## excess sulfur atom in a-WSi2, mean over cells
r2SCAN on a learned potential's geometries results
remark: a learned potential made the glass; too high, as those sites weren't relaxed in DFT
median relative energy of the remaining sites above the ground-state site: 2.77 eV